According to DFT-r2SCAN, Ge1 O1 Sm1 [R-3m, #166] (remark: no self-trapped carrier was found) has a self-trapped hole (STH) binding energy of 0.00 eV.